Simulation summary

Q: What does PBE give for LiBO2 (lithium metaborate) (space group Pna2_1)?
A: The net magnetic moment is 0.00 μB/atom.